Simulation summary

monoclinic LiSr2IO6 (space group C2/m) / r2SCAN shifted to the HSE06 gap / optical absorption edge at 1 μm⁻¹ (direct transitions only): 5.45 eV / computed absorption onset energy minus bandgap: 0.87 eV / optical absorption edge at 10 μm⁻¹ (direct transitions only): 5.76 eV / direct-transition absorption coefficient α(589 nm): 0.00 per μm / ideal solar cell efficiency for a 0.5 μm thick absorber with direct absorption only: 0.0 %
olivine-type Mg2SiS4 / r2SCAN shifted to the HSE06 gap / optical absorption edge at 1 μm⁻¹ (direct transitions only): 4.81 eV / computed absorption onset energy minus bandgap: 0.78 eV / optical absorption edge at 10 μm⁻¹ (direct transitions only): 5.24 eV / direct-transition absorption coefficient α(589 nm): 0.00 per μm / ideal solar cell efficiency for a 0.5 μm thick absorber with direct absorption only: 0.0 %